Compound	Space group	System	Functional	Remark	Work function [eV]	measured
HfSiTi(10-10) surface	P-62m	12.0 Å thick	r2SCAN	-	3.84	-
HfRhRuZr(110) surface	F-43m	4.6 Å thick	HLE17	-	4.31	-
V(001) surface	Pm-3n	8.9 Å thick	r2SCAN	-	4.32	V (bcc, Im-3m): work function = 4.3 eV (photoelectric emission)
Ag2Al4Cu(110) surface	Imm2	11.3 Å thick	BEEF-vdW	-	4.47	-
Bi4SeY5(110) surface	I4/m	13.7 Å thick	LDA	-	3.76	-
Ag5Al	-	slab cut parallel to the (10-10) plane, ~9 Å slab cut parallel to {11-20} of the hexagonal parent structure, with Cu occupying the outermost Ag sites	r2SCAN	-	4.47	-
Sc2Ti2Sn2O	I4/mmm	(100) surface, 10.3 Å film	HISS	-	3.84	-
HfPd2Zr3(110) surface	P4mm	9.3 Å thick	HSE06	-	3.69	-
RhSr2	-	slab cut parallel to the (111) plane, approximately 8 Å thick	WC	-	2.36	-
Ge2LaPt2Sc(10-10) surface	P-3m1	3.8 Å thick	PBEsol	-	4.54	-
Hf2Si	-	slab cut parallel to the (100) plane, roughly 10 Å in thickness, outermost Hf sites occupied by Nb	r2SCAN	-	3.44	-
C4Ta2WZr	-	slab cut parallel to the (11-20) plane, approximately 8 Å thick	r2SCAN	-	3.77	-
CuSr(11-20) surface	R-3m	6.4 Å thick	r2SCAN	-	2.87	-
MoNi3Pt3(0001) surface	P63/m	10.7 Å thick	HSE06	-	5.23	-
Ga3Mg2Ni	-	slab cut parallel to the (010) plane, ~8 Å thick, indexed on the ordered crystal's axes, outermost Mg replaced by In	vdW-DF2	-	4.39	-
LiC12	P6/mmm	sheet, 2 layers	r2SCAN+D4	doubtful	3.32	-
Ca2CuLa(110) surface	P4mm	7.6 Å thick	HISS+SOC	-	2.89	-
SrAuP	I-4m2	(100) surface, 8.6 Å film	r2SCAN+SOC	-	3.25	-
MgPdSi2Sr(100) surface	I-4m2	4.2 Å thick	r2SCAN	-	2.70	-
Ba7CaSr4(10-10) surface	P-3m1	17.5 Å thick	LDA	-	0.85	-
CuLaY2(110) surface	P4/mmm	9.9 Å thick	r2SCAN	-	2.99	-
PdTe4V	-	Fe-on-vanadium substitution (Fe_V) in a sheet, substitution level 1/6	HISS	doubtful: this k-mesh is coarse for a metal	4.90	-
GaRh2V(100) surface	I4/mmm	7.8 Å thick	SOGGA	-	4.44	-
BiCa2OSbSr2(100) surface	I4mm	7.1 Å thick	vdW-DF3-opt2	-	3.53	-